First-principles data

LuVO3 perovskite | PBEsol+U | highest polar LO phonon frequency 669 cm-1